Relaxed structures from a DFT study of these cases:
- an O vacancy with added F near the interface of amorphous La2O3 on amorphous SiO2
- an O vacancy near the interface of amorphous La2O3 on amorphous SiO2

They can include metastable forms and reference structures, such as a clean host or a free molecule. Learned potentials proposed many of the starting structures, and made any amorphous part.

A periodic cell (FLa36O124Si35, net moment 1 μB), relaxed in r2SCAN:
196
Lattice="11 0 0 0 11 0 0 0 26.0342" pbc="T T T"
Si 1.338 3.857 0.042
La 4.893 10.355 0.108
O 5.665 8.01 0.262
O 0.931 8.149 0.353
La 1.328 0.831 0.476
O 7.395 10.785 0.623
La 8.701 2.942 0.75
O 9.967 0.38 0.809
O 2.704 3.307 0.802
O 0.097 3.279 0.91
La 10.319 6.381 0.897
O 3.007 10.441 1.133
La 2.821 6.957 1.348
O 6.097 3.154 1.519
O 8.745 4.917 2.191
O 9.542 8.22 2.542
La 7.259 8.835 2.499
O 5.367 10.409 2.465
O 0.922 6.011 2.577
O 8.603 1.966 2.812
O 1.289 0.908 2.932
La 6.442 5.15 2.863
O 4.103 5.643 2.861
La 6.382 1.371 3.35
La 2.643 3.755 3.276
La 10.051 10.967 3.28
O 2.754 8.238 3.357
La 3.087 10.567 3.527
O 4.054 2.126 4.034
O 6.468 7.33 4.061
La 9.644 3.819 4.199
La 0.214 7.52 4.184
O 7.945 10.179 4.324
O 6.934 3.794 4.595
O 0.961 3.569 4.854
La 4.05 7.092 4.907
O 0.404 9.797 4.873
O 10.025 1.565 5.046
O 3.566 4.844 5.511
O 10.077 5.712 5.603
O 6.173 1.1 5.722
La 1.167 1.4 5.851
La 5.14 3.171 6.039
O 1.843 7.293 6.005
O 2.883 10.758 6.148
La 7.454 8.482 6.156
La 8.357 1.004 6.453
O 5.177 8.463 6.622
La 1.474 5.078 6.706
La 1.22 9.24 7.105
O 8.749 3.103 7.606
O 9.418 8.098 7.619
La 4.814 10.518 7.63
O 1.682 2.807 7.682
F 6.756 6.61 7.739
O 7.47 10.254 7.708
O 10.706 0.351 7.784
La 8.986 5.687 7.752
O 5.097 1.892 8.296
O 5.387 4.141 8.323
O 10.973 5.163 8.609
O 2.873 9.156 8.637
O 2.821 5.57 8.861
La 10.74 2.664 9.095
La 4.624 7.12 9.072
La 9.394 9.881 9.199
La 7.138 2.862 9.338
La 3.324 3.168 9.348
O 5.232 9.28 9.832
O 8.34 4.723 10.042
O 9.003 1.387 10.127
La 1.163 6.1 10.446
O 0.2 8.722 10.578
O 2.572 1.212 10.726
O 1.199 3.698 10.685
La 2.732 9.826 10.861
O 6.029 6.697 11.174
O 3.159 7.349 11.18
O 8.529 9.847 11.457
O 6.541 2.398 11.64
O 4.165 3.804 11.591
La 6.353 8.945 11.749
La 7.981 5.422 12.116
La 8.57 1.161 12.318
La 2.023 2.569 12.479
Si 5.399 3.187 12.468
O 4.721 10.557 12.457
O 10.628 6.274 12.636
La 10.301 8.783 12.711
La 4.248 6.143 12.799
O 0.05 1.472 13.06
O 1.581 9.774 13.12
O 8.868 3.426 13.232
O 6.015 4.473 13.22
O 1.915 5.057 13.172
O 4.617 2.098 13.441
O 8.17 7.627 13.378
Si 4.726 0.487 13.749
Si 0.555 5.642 13.815
O 5.666 7.741 13.95
O 9.543 10.708 14.082
Si 10.637 0.815 14.498
O 3.367 0.237 14.6
O 6.135 0.291 14.582
Si 7.128 7.751 14.625
Si 2.078 10.239 14.572
Si 9.459 3.534 14.724
O 10.739 4.551 14.716
O 0.952 6.881 14.864
O 0.898 0.132 15.289
O 9.948 2.083 15.305
O 3.507 6.354 15.418
O 2.521 8.912 15.412
O 7.39 9.133 15.449
O 8.266 4.087 15.696
O 7.424 6.575 15.71
Si 2.217 7.371 15.744
Si 6.715 10.512 15.899
O 5.633 4.756 16.183
Si 7.231 5.128 16.373
Si 4.221 5.411 16.594
O 7.807 0.409 16.686
O 5.453 10.249 16.881
O 3.1 4.296 16.95
O 2.06 7.302 17.36
O 0.952 2.89 17.738
O 4.464 6.401 17.853
Si 8.274 1.146 18.039
O 7.583 5.155 17.971
O 9.883 1.326 18.131
O 7.551 2.586 18.179
Si 2.368 3.53 18.174
Si 3.314 7.418 18.402
Si 5.169 9.874 18.421
O 3.892 8.905 18.495
O 3.39 2.367 18.624
Si 10.741 2.547 18.765
O 9.744 3.823 18.927
Si 8.121 3.933 18.888
O 6.5 9.154 19.049
O 4.817 0.221 19.249
O 7.838 0.342 19.361
O 1.964 4.536 19.39
Si 3.743 1.293 19.776
O 2.862 6.938 19.851
Si 7.571 9.908 20.015
O 0.361 2.166 20.223
O 2.408 0.513 20.25
O 9.01 9.191 20.254
O 7.585 4.034 20.409
Si 2.509 5.526 20.544
O 4.375 2.149 21.004
Si 1.085 0.982 21.075
O 3.846 4.813 21.101
O 0.294 8.184 21.224
O 0.018 10.782 21.158
Si 10.226 9.393 21.333
O 6.789 10.121 21.407
O 1.479 5.917 21.743
Si 4.377 3.509 21.874
Si 7.436 3.771 21.989
Si 1.309 7.464 22.267
O 2.826 8.091 22.256
O 5.862 3.814 22.395
O 1.621 1.498 22.514
O 8.005 2.312 22.459
O 8.151 4.952 22.805
O 9.523 9.402 22.778
Si 6.271 10.072 22.904
O 4.719 9.674 23.112
O 3.465 3.304 23.199
Si 3.847 8.345 23.464
O 6.354 0.533 23.594
Si 2.431 2.144 23.767
O 4.892 7.165 23.793
O 0.797 7.732 23.774
O 7.14 9.008 23.756
Si 7.556 1.614 23.868
O 8.962 7.098 23.994
Si 8.723 8.675 23.953
Si 8.3 5.633 24.264
O 8.776 0.797 24.575
O 1.315 2.925 24.674
O 3.349 1.288 24.784
O 0.951 10.299 24.758
O 7.011 2.7 24.896
O 3.026 8.622 24.852
O 6.85 5.899 24.974
Si 1.316 8.783 24.968
O 9.214 4.863 25.3
Si 5.498 6.759 25.273
O 9.148 9.258 25.398
La 4.861 3.415 25.687
O 1.356 5.431 25.884
O 4.501 5.69 25.948
Si 8.818 10.787 25.898

A periodic cell (FLa36O124Si35, charge +1), relaxed in r2SCAN:
196
Lattice="11 0 0 0 11 0 0 0 26.0342" pbc="T T T"
Si 1.368 3.86 0.023
La 4.918 10.354 0.082
O 5.705 8.015 0.288
O 0.946 8.15 0.361
La 1.354 0.829 0.459
O 7.425 10.784 0.631
La 8.743 2.938 0.712
O 9.995 0.383 0.799
O 2.737 3.3 0.771
O 0.138 3.304 0.926
La 10.35 6.376 0.877
O 3.036 10.444 1.129
La 2.845 6.982 1.341
O 6.115 3.141 1.476
O 8.756 4.927 2.16
La 7.276 8.843 2.503
O 5.391 10.421 2.455
O 0.949 6.014 2.576
O 9.565 8.249 2.556
La 6.421 5.181 2.728
O 8.617 1.963 2.787
O 1.301 0.911 2.945
O 4.089 5.644 2.883
La 2.572 3.786 3.215
La 6.403 1.393 3.27
La 10.062 10.964 3.264
O 2.763 8.252 3.366
La 3.122 10.583 3.506
O 4.043 2.168 3.971
O 6.45 7.336 4.051
La 9.605 3.844 4.176
La 0.23 7.535 4.174
O 7.963 10.168 4.367
O 6.926 3.813 4.479
O 0.932 3.588 4.837
La 4.047 7.086 4.905
O 0.405 9.813 4.893
O 10.012 1.579 5.031
O 3.522 4.863 5.516
O 10.057 5.73 5.616
O 6.132 1.107 5.71
La 1.152 1.42 5.797
La 5.125 3.204 5.855
O 1.834 7.314 6.028
La 7.436 8.449 6.151
O 2.902 10.79 6.164
La 8.331 0.977 6.407
La 1.442 5.088 6.699
O 5.17 8.492 6.663
La 1.248 9.288 7.103
O 8.752 3.067 7.643
F 6.601 6.361 7.587
La 4.829 10.518 7.6
O 1.65 2.797 7.669
O 9.272 8.053 7.696
O 7.433 10.276 7.7
O 10.681 0.328 7.806
La 8.958 5.678 7.767
O 5.141 2.15 8.25
O 5.293 3.643 8.278
O 10.96 5.165 8.62
O 2.901 9.165 8.645
O 2.85 5.546 8.887
La 10.739 2.62 9.084
La 4.58 7.21 9.084
La 9.362 9.873 9.222
La 7.254 2.817 9.425
La 3.19 3.169 9.411
O 5.254 9.345 9.826
O 8.297 4.73 10.056
O 9.018 1.386 10.191
La 1.141 6.117 10.453
O 0.193 8.731 10.585
O 2.525 1.226 10.749
O 1.177 3.704 10.705
La 2.692 9.845 10.892
O 6.009 6.73 11.161
O 3.14 7.385 11.177
O 8.521 9.857 11.488
O 4.155 3.798 11.588
O 6.525 2.362 11.672
La 6.337 8.969 11.771
La 7.967 5.444 12.152
La 8.562 1.147 12.403
La 1.994 2.587 12.54
Si 5.382 3.182 12.475
O 4.685 10.57 12.468
O 10.618 6.278 12.637
La 10.293 8.784 12.738
La 4.239 6.155 12.796
O 0.049 1.468 13.102
O 1.562 9.79 13.143
O 8.861 3.435 13.238
O 6.006 4.479 13.205
O 1.91 5.072 13.157
O 8.161 7.626 13.388
O 4.587 2.111 13.457
Si 4.706 0.498 13.763
Si 0.552 5.649 13.816
O 5.657 7.739 13.945
O 9.549 10.699 14.119
Si 10.637 0.812 14.544
O 3.352 0.249 14.621
O 6.127 0.303 14.577
Si 7.115 7.757 14.636
Si 2.071 10.242 14.598
Si 9.455 3.542 14.732
O 10.754 4.538 14.705
O 0.948 6.886 14.862
O 0.896 0.131 15.33
O 9.923 2.086 15.318
O 3.501 6.349 15.412
O 2.524 8.908 15.414
O 7.378 9.149 15.434
O 8.268 4.116 15.692
O 7.406 6.591 15.726
Si 2.215 7.368 15.749
Si 6.703 10.523 15.903
O 5.63 4.756 16.177
Si 7.223 5.139 16.384
Si 4.216 5.407 16.593
O 7.797 0.416 16.689
O 3.094 4.293 16.943
O 5.441 10.249 16.877
O 2.057 7.298 17.361
O 0.944 2.901 17.734
O 4.459 6.398 17.85
Si 8.269 1.147 18.046
O 7.574 5.156 17.979
O 9.878 1.331 18.125
O 7.543 2.586 18.184
Si 2.366 3.526 18.171
Si 3.312 7.417 18.404
Si 5.169 9.872 18.421
O 3.892 8.902 18.495
O 3.387 2.356 18.607
Si 10.736 2.551 18.763
O 9.735 3.823 18.935
Si 8.112 3.932 18.895
O 6.506 9.153 19.038
O 4.824 0.22 19.25
O 7.846 0.336 19.368
O 1.98 4.526 19.396
Si 3.746 1.292 19.767
O 2.858 6.938 19.853
Si 7.579 9.896 20.011
O 2.414 0.511 20.247
O 0.363 2.165 20.216
O 9.017 9.178 20.254
O 7.568 4.033 20.413
Si 2.518 5.523 20.545
O 4.376 2.156 20.991
Si 1.086 0.979 21.062
O 3.866 4.826 21.103
O 0.022 10.778 21.144
O 0.316 8.183 21.23
Si 10.239 9.386 21.325
O 6.792 10.096 21.406
O 1.488 5.907 21.748
Si 4.382 3.512 21.866
Si 7.435 3.763 21.991
Si 1.325 7.454 22.271
O 2.853 8.063 22.276
O 8.012 2.301 22.448
O 5.863 3.797 22.418
O 1.616 1.492 22.506
O 8.153 4.944 22.807
O 9.542 9.402 22.776
Si 6.292 10.047 22.907
O 4.744 9.644 23.147
O 3.459 3.307 23.188
Si 3.868 8.313 23.487
O 6.376 0.509 23.601
Si 2.43 2.14 23.749
O 4.906 7.131 23.838
O 0.814 7.727 23.781
O 7.165 8.985 23.759
Si 7.577 1.597 23.855
Si 8.752 8.665 23.949
O 9.004 7.089 23.99
Si 8.338 5.627 24.256
O 8.8 0.789 24.57
O 1.315 2.919 24.667
O 3.356 1.287 24.765
O 0.978 10.295 24.763
O 7.041 2.687 24.887
O 3.044 8.602 24.873
O 6.906 5.905 25.004
Si 1.334 8.776 24.97
O 9.264 4.85 25.279
Si 5.548 6.753 25.308
O 9.171 9.25 25.398
La 4.881 3.402 25.622
O 1.401 5.437 25.877
Si 8.844 10.78 25.893
O 4.589 5.677 26.031

A periodic cell (FLa36O124Si35, charge -1), relaxed in r2SCAN:
196
Lattice="11 0 0 0 11 0 0 0 26.0342" pbc="T T T"
Si 1.348 3.856 0.056
La 4.85 10.416 0.09
O 5.687 8.064 0.247
O 0.915 8.154 0.349
La 1.297 0.839 0.488
O 7.367 10.806 0.552
O 9.934 0.391 0.812
La 8.692 2.956 0.796
O 2.704 3.29 0.822
O 0.092 3.26 0.883
La 10.304 6.383 0.942
O 2.964 10.419 1.105
La 2.793 6.981 1.403
O 6.092 3.2 1.507
O 8.759 4.912 2.215
La 7.215 8.921 2.416
O 5.344 10.506 2.427
O 0.898 6.069 2.605
O 9.473 8.192 2.552
O 8.576 1.986 2.848
La 6.418 5.265 2.759
O 1.268 0.913 2.926
O 4.056 5.632 2.912
La 2.643 3.735 3.346
La 10.023 10.992 3.302
La 6.342 1.461 3.435
O 2.774 8.25 3.377
La 3.079 10.568 3.52
O 6.373 7.427 3.961
O 4.057 2.149 4.103
La 9.504 3.824 4.346
La 0.12 7.49 4.255
O 7.874 10.199 4.306
O 6.89 3.997 4.517
O 0.918 3.566 4.894
O 0.341 9.77 4.854
La 3.999 7.067 4.955
O 10.034 1.541 5.066
O 3.523 4.827 5.585
O 9.977 5.725 5.657
O 6.365 1.385 5.755
La 1.167 1.404 5.864
O 1.792 7.266 6.043
La 7.449 8.505 5.994
O 2.936 10.659 6.013
La 5.284 3.402 6.16
La 8.464 0.951 6.595
La 1.392 5.047 6.753
O 5.27 8.118 6.79
La 1.214 9.296 7.09
O 8.761 3.16 7.476
O 9.22 8.031 7.463
O 7.351 10.171 7.636
O 10.632 0.125 7.697
O 1.463 2.747 7.744
La 4.831 10.427 7.688
La 8.823 5.716 7.897
O 6.264 4.955 8.066
O 4.969 1.965 8.249
O 10.909 5.254 8.627
O 2.812 9.633 8.626
O 2.875 5.345 8.837
La 4.782 6.76 9.017
La 10.52 2.806 9.199
La 6.988 2.94 9.185
La 9.303 9.671 9.176
La 3.151 2.906 9.375
O 5.237 9.049 9.726
O 8.791 1.321 9.898
O 8.627 4.361 10.096
F 8.55 7.367 10.355
La 1.181 6.036 10.463
O 0.276 8.753 10.492
O 1.135 3.648 10.739
O 2.59 1.167 10.883
La 2.725 9.73 10.867
O 5.97 6.474 11.119
O 3.135 7.251 11.122
O 8.5 9.934 11.443
O 6.491 2.416 11.495
O 4.118 3.781 11.527
La 6.433 8.779 11.588
La 8.039 5.427 11.975
La 8.503 1.18 12.153
Si 5.374 3.169 12.382
O 4.87 10.474 12.377
La 2.003 2.549 12.568
O 10.684 6.269 12.624
La 10.24 8.758 12.595
La 4.25 6.082 12.779
O 10.979 1.457 12.953
O 1.519 9.655 13.095
O 8.828 3.429 13.192
O 5.993 4.425 13.175
O 1.932 5.021 13.226
O 4.626 2.038 13.34
O 8.188 7.594 13.374
Si 4.754 0.427 13.644
Si 0.562 5.627 13.83
O 5.675 7.709 13.869
O 9.492 10.688 14.011
O 3.346 0.174 14.427
Si 10.578 0.8 14.396
Si 2.036 10.204 14.503
O 6.099 0.299 14.588
Si 7.117 7.733 14.585
Si 9.423 3.52 14.674
O 10.711 4.533 14.693
O 0.948 6.843 14.908
O 0.884 0.166 15.173
O 9.924 2.066 15.24
O 3.518 6.383 15.432
O 2.477 8.928 15.425
O 7.349 9.114 15.424
O 8.248 4.07 15.679
O 7.388 6.571 15.698
Si 2.21 7.379 15.753
Si 6.691 10.5 15.873
O 5.618 4.743 16.183
Si 7.22 5.118 16.348
Si 4.218 5.42 16.593
O 7.786 0.387 16.68
O 3.087 4.311 16.947
O 5.436 10.232 16.872
O 2.065 7.312 17.373
O 0.958 2.88 17.727
O 7.579 5.146 17.95
O 4.466 6.394 17.867
Si 8.269 1.138 18.016
O 9.879 1.323 18.098
O 7.547 2.578 18.171
Si 2.364 3.537 18.169
Si 3.318 7.416 18.411
Si 5.173 9.872 18.414
O 3.901 8.9 18.523
O 3.396 2.382 18.622
Si 10.737 2.537 18.742
O 9.744 3.816 18.904
Si 8.12 3.929 18.868
O 6.511 9.159 19.038
O 4.822 0.227 19.235
O 7.855 0.344 19.355
O 1.947 4.535 19.387
Si 3.754 1.301 19.767
O 2.856 6.933 19.857
Si 7.58 9.912 20.006
O 2.416 0.525 20.243
O 0.351 2.155 20.205
O 9.018 9.192 20.247
O 7.602 4.043 20.397
Si 2.497 5.521 20.543
O 4.393 2.148 20.995
Si 1.089 0.988 21.067
O 3.834 4.803 21.092
O 0.297 8.18 21.218
O 0.035 10.777 21.151
Si 10.234 9.393 21.327
O 6.792 10.126 21.393
O 1.472 5.913 21.746
Si 4.386 3.508 21.867
Si 7.444 3.785 21.979
Si 1.31 7.463 22.268
O 2.829 8.085 22.253
O 5.868 3.839 22.371
O 1.623 1.513 22.503
O 8 2.324 22.451
O 8.155 4.962 22.804
O 9.53 9.409 22.769
Si 6.277 10.071 22.893
O 4.726 9.665 23.095
O 3.485 3.294 23.194
Si 3.84 8.349 23.468
O 6.359 0.533 23.577
O 7.146 8.997 23.728
Si 2.437 2.146 23.766
O 4.866 7.158 23.816
O 0.797 7.738 23.771
Si 7.553 1.625 23.863
Si 8.729 8.678 23.943
O 8.976 7.103 23.978
Si 8.306 5.644 24.266
O 8.789 0.81 24.542
O 1.339 2.945 24.668
O 3.347 1.275 24.776
O 3.014 8.649 24.842
O 0.925 10.307 24.751
O 6.997 2.701 24.893
O 6.856 5.934 24.968
Si 1.305 8.795 24.971
O 9.204 4.873 25.31
Si 5.507 6.79 25.293
O 9.143 9.271 25.384
La 4.855 3.439 25.71
O 1.371 5.432 25.917
Si 8.807 10.806 25.87
O 4.548 5.724 26.027

A periodic cell (FLa36O124Si35, charge +1), relaxed in HSE06:
196
Lattice="11 0 0 0 11 0 0 0 26.0342" pbc="T T T"
La 4.97 10.441 0.037
Si 1.419 3.877 0.054
O 5.722 8.116 0.255
O 1.003 8.193 0.317
La 1.401 0.854 0.461
O 7.468 10.831 0.589
La 8.805 3.008 0.731
O 10.034 0.412 0.82
O 2.788 3.328 0.81
O 0.183 3.271 0.909
La 10.402 6.45 0.884
O 3.095 10.459 1.096
La 2.873 7.094 1.36
O 6.127 3.325 1.494
O 8.877 4.952 2.173
O 5.45 10.605 2.417
O 9.555 8.216 2.523
La 7.328 9.008 2.488
O 1.021 6.147 2.568
La 6.524 5.397 2.673
O 8.658 2.045 2.828
O 4.169 5.771 2.905
O 1.364 0.849 2.964
La 2.738 3.955 3.247
La 10.134 0.032 3.283
La 6.413 1.614 3.251
O 2.845 8.342 3.376
La 3.258 10.593 3.436
O 6.444 7.514 4
O 4.026 2.285 4.151
La 9.651 3.901 4.187
La 0.196 7.536 4.213
O 6.932 4.151 4.437
O 8.037 10.198 4.374
O 1.024 3.742 4.776
La 4.065 7.151 4.946
O 0.281 9.758 4.942
O 10.23 1.647 5.023
O 6.51 1.536 5.53
La 1.423 1.57 5.585
O 3.579 4.962 5.567
O 10.011 5.778 5.636
La 5.313 3.44 5.94
O 1.806 7.349 6.056
La 7.482 8.483 6.071
O 2.987 10.711 6.108
La 8.507 0.951 6.364
La 1.469 5.122 6.745
O 5.322 8.167 6.825
La 1.326 9.418 7.053
O 7.385 10.3 7.539
O 1.612 2.734 7.599
O 8.8 3 7.648
F 6.317 4.875 7.839
La 8.907 5.576 7.805
La 4.906 10.374 7.773
O 10.602 0.173 7.924
O 8.9 7.894 7.855
O 5.046 2.118 7.977
O 10.927 5.158 8.599
O 2.961 9.162 8.689
O 2.857 5.356 8.885
La 10.7 2.459 9.024
O 5.091 1.409 9.245
La 4.52 7.109 9.168
La 9.204 9.802 9.234
La 7.123 2.855 9.315
La 3.156 2.952 9.367
O 5.47 9.153 9.746
O 8.865 1.402 10.116
O 8.246 4.708 10.077
La 1.124 5.915 10.472
O 1.134 3.604 10.648
O 0.118 8.87 10.61
O 2.303 1.141 10.724
La 2.418 9.777 10.893
O 3.053 7.314 11.132
O 5.901 6.644 11.208
O 4.094 3.744 11.502
O 8.42 9.859 11.498
O 6.542 2.471 11.643
La 6.278 8.923 11.79
La 7.848 5.37 12.144
La 8.509 1.188 12.323
Si 5.31 3.163 12.42
O 4.601 10.487 12.442
La 1.935 2.54 12.506
O 10.591 6.291 12.628
La 10.173 8.783 12.738
La 4.173 6.13 12.812
O 10.991 1.485 13.094
O 1.84 5.034 13.113
O 5.854 4.452 13.221
O 1.434 9.73 13.163
O 4.523 2.043 13.349
O 8.802 3.432 13.252
O 8.081 7.585 13.372
Si 4.618 0.443 13.714
Si 0.507 5.643 13.803
O 5.598 7.693 13.967
O 9.466 10.729 14.07
O 3.24 0.242 14.548
Si 10.56 0.819 14.52
O 6.011 0.274 14.572
Si 7.06 7.742 14.638
Si 1.971 10.22 14.591
Si 9.411 3.546 14.733
O 10.706 4.54 14.692
O 0.933 6.85 14.867
O 0.802 0.113 15.316
O 9.881 2.093 15.316
O 3.468 6.344 15.421
O 2.465 8.904 15.409
O 7.326 9.161 15.392
O 8.239 4.136 15.698
O 7.388 6.615 15.756
Si 2.182 7.361 15.754
Si 6.654 10.53 15.884
O 5.62 4.779 16.205
Si 7.211 5.16 16.407
O 7.749 0.458 16.634
Si 4.203 5.426 16.606
O 5.441 10.236 16.907
O 3.094 4.309 16.973
O 2.04 7.316 17.367
O 0.958 2.895 17.744
O 4.449 6.436 17.841
Si 8.26 1.163 17.996
O 7.582 5.168 17.994
O 9.868 1.346 18.09
O 7.547 2.601 18.196
Si 2.373 3.526 18.189
Si 3.297 7.439 18.404
O 3.879 8.919 18.521
Si 5.169 9.871 18.45
O 3.404 2.36 18.608
Si 10.736 2.546 18.753
O 9.749 3.826 18.921
Si 8.131 3.943 18.9
O 6.494 9.139 19.077
O 4.834 0.224 19.269
O 7.848 0.314 19.291
O 1.985 4.509 19.425
Si 3.771 1.313 19.776
O 2.845 6.936 19.841
Si 7.605 9.903 19.988
O 0.351 2.157 20.209
O 9.052 9.2 20.223
O 2.438 0.55 20.272
O 7.62 4.064 20.427
Si 2.526 5.529 20.551
O 4.415 2.191 20.98
Si 1.104 1.007 21.076
O 3.88 4.848 21.104
O 0.346 8.201 21.198
O 0.062 10.79 21.154
Si 10.27 9.402 21.298
O 6.868 10.162 21.396
O 1.515 5.936 21.76
Si 4.416 3.54 21.859
Si 7.467 3.818 22.004
Si 1.366 7.496 22.243
O 2.891 8.106 22.234
O 5.892 3.846 22.403
O 1.636 1.54 22.514
O 8.042 2.371 22.49
O 9.569 9.413 22.743
O 8.164 5.006 22.828
Si 6.347 10.091 22.885
O 4.794 9.696 23.086
O 3.511 3.322 23.187
Si 3.906 8.378 23.438
O 6.438 0.536 23.608
O 0.861 7.797 23.746
O 7.202 9.018 23.735
Si 2.475 2.169 23.753
O 4.936 7.198 23.811
Si 7.606 1.653 23.886
Si 8.787 8.709 23.935
O 9.036 7.136 24.017
Si 8.348 5.689 24.277
O 8.859 0.881 24.586
O 1.387 2.958 24.685
O 3.398 1.315 24.769
O 3.084 8.688 24.815
O 1.011 10.355 24.765
O 7.036 2.706 24.934
Si 1.383 8.838 24.935
O 6.912 5.98 25.011
O 9.255 4.912 25.313
Si 5.559 6.847 25.291
O 9.22 9.323 25.361
La 4.907 3.521 25.644
O 1.433 5.452 25.93
Si 8.896 10.841 25.88
O 4.591 5.786 26.022

A periodic cell (FLa36O124Si35, charge +1), relaxed in HSE06:
196
Lattice="11 0 0 0 11 0 0 0 26.0342" pbc="T T T"
Si 1.369 3.895 0.024
O 4.664 5.752 0.101
La 4.903 10.432 0.104
O 5.713 8.116 0.294
O 0.956 8.185 0.328
La 1.344 0.902 0.411
O 7.427 10.786 0.601
La 8.736 2.992 0.749
O 9.986 0.417 0.818
O 0.117 3.284 0.846
O 2.717 3.339 0.803
La 10.321 6.44 0.869
O 3.022 10.581 1.134
O 6.045 3.234 1.421
La 2.803 7.036 1.383
O 8.75 4.895 2.199
O 9.434 8.161 2.415
La 6.332 5.325 2.538
La 7.242 8.992 2.508
O 5.392 10.579 2.453
O 0.895 6.199 2.599
O 8.531 2.001 2.846
O 1.254 1.031 2.942
O 3.987 5.636 2.933
La 10.133 0.099 3.24
La 6.24 1.631 3.236
La 2.487 3.842 3.312
O 2.995 8.353 3.307
La 3.069 10.653 3.505
O 6.32 7.353 3.881
O 3.969 2.285 4.074
La 10.938 7.539 4.183
La 9.286 3.885 4.314
O 6.785 4.015 4.321
O 8.084 9.827 4.592
O 0.448 9.771 4.672
O 0.747 3.806 4.934
La 3.97 7.078 4.885
O 10.026 1.624 5.038
O 6.344 1.347 5.576
O 3.441 4.862 5.591
O 9.324 6.112 5.598
La 1.105 1.608 5.851
La 5.227 3.398 5.921
O 1.677 7.307 5.921
La 7.448 7.933 5.922
O 2.887 10.869 6.126
La 8.387 0.647 6.305
O 5.254 8.418 6.701
La 1.434 5.174 6.803
La 1.317 9.389 6.952
F 6.326 5.821 7.177
O 8.662 2.984 7.56
O 10.58 10.929 7.603
La 4.845 10.432 7.657
O 1.405 2.857 7.769
La 8.692 5.6 7.965
O 8.551 7.966 8.022
O 4.889 2.022 8.155
O 7.311 0.025 8.279
O 5.261 3.424 8.367
O 10.853 5.366 8.623
O 2.887 9.206 8.616
O 2.812 5.559 8.848
La 4.566 7.15 9.082
La 7.185 2.227 9.218
La 10.529 2.938 9.261
La 9.3 9.851 9.279
La 3.091 3.128 9.405
O 5.18 9.287 9.841
O 8.457 4.379 10.052
O 9.179 1.306 10.261
La 1.122 6.229 10.463
O 0.128 8.602 10.617
O 1.157 3.769 10.738
O 2.57 1.218 10.785
La 2.764 9.852 10.884
O 6.049 6.641 11.034
O 3.177 7.348 11.155
O 4.136 3.758 11.533
O 8.487 9.835 11.548
O 6.511 2.272 11.559
La 6.362 8.882 11.729
La 7.954 5.295 12.024
La 8.591 1.143 12.408
Si 5.385 3.106 12.358
O 4.744 10.486 12.473
La 2.014 2.592 12.55
O 10.714 6.262 12.627
La 4.263 6.073 12.757
La 10.273 8.744 12.756
O 0.084 1.503 13.122
O 6.022 4.399 13.088
O 1.563 9.776 13.108
O 8.865 3.419 13.245
O 1.98 5.036 13.226
O 8.192 7.506 13.347
O 4.598 2.059 13.369
Si 4.727 0.462 13.732
Si 0.603 5.627 13.828
O 5.698 7.638 13.865
O 9.588 10.707 14.096
Si 10.664 0.82 14.54
O 3.355 0.237 14.563
O 6.122 0.321 14.589
Si 7.144 7.697 14.58
Si 2.075 10.229 14.558
Si 9.472 3.539 14.73
O 10.774 4.521 14.69
O 0.971 6.862 14.88
O 0.918 0.119 15.313
O 9.931 2.081 15.318
O 7.375 9.141 15.305
O 3.536 6.359 15.402
O 2.538 8.901 15.373
O 8.292 4.131 15.686
O 7.421 6.608 15.748
Si 2.245 7.368 15.735
Si 6.727 10.495 15.868
O 5.655 4.769 16.164
Si 7.248 5.146 16.384
Si 4.242 5.419 16.584
O 7.822 0.377 16.671
O 3.123 4.306 16.938
O 5.492 10.187 16.861
O 2.092 7.319 17.346
O 0.971 2.907 17.712
O 4.484 6.408 17.84
Si 8.3 1.132 18.015
O 7.594 5.142 17.977
O 9.907 1.325 18.095
O 7.578 2.571 18.173
Si 2.386 3.537 18.156
Si 3.34 7.428 18.392
Si 5.204 9.865 18.411
O 3.923 8.908 18.5
O 3.402 2.365 18.588
Si 10.763 2.544 18.733
O 9.765 3.814 18.907
Si 8.146 3.918 18.883
O 6.53 9.149 19.049
O 4.85 0.231 19.202
O 7.883 0.324 19.338
O 1.992 4.535 19.38
Si 3.783 1.304 19.738
O 2.871 6.948 19.833
Si 7.614 9.898 20.001
O 0.39 2.158 20.183
O 9.054 9.183 20.235
O 2.46 0.531 20.251
O 7.632 4.037 20.41
Si 2.535 5.535 20.523
O 4.43 2.175 20.947
Si 1.119 0.991 21.045
O 3.888 4.837 21.058
O 0.069 10.782 21.123
O 0.355 8.194 21.206
Si 10.278 9.395 21.299
O 6.835 10.123 21.393
O 1.528 5.93 21.74
Si 4.419 3.53 21.817
Si 7.466 3.808 21.99
Si 1.368 7.481 22.251
O 2.893 8.088 22.263
O 5.888 3.838 22.375
O 1.627 1.527 22.49
O 8.037 2.364 22.489
O 9.58 9.416 22.746
O 8.145 5.009 22.81
Si 6.336 10.063 22.892
O 3.497 3.325 23.136
O 4.79 9.661 23.126
Si 3.885 8.36 23.485
O 6.422 0.519 23.59
Si 2.45 2.189 23.715
O 7.205 8.986 23.72
O 0.858 7.776 23.754
Si 7.575 1.645 23.879
O 4.878 7.157 23.884
Si 8.792 8.697 23.927
O 9.057 7.123 24.009
Si 8.339 5.684 24.262
O 8.814 0.873 24.601
O 1.369 3.002 24.633
O 3.363 1.348 24.75
O 0.98 10.344 24.76
O 6.986 2.703 24.91
O 3.057 8.695 24.855
O 6.922 6.015 25.009
Si 1.349 8.828 24.95
O 9.22 4.883 25.301
Si 5.562 6.838 25.343
O 9.207 9.317 25.355
La 4.827 3.473 25.593
O 1.391 5.472 25.927
Si 8.85 10.822 25.885
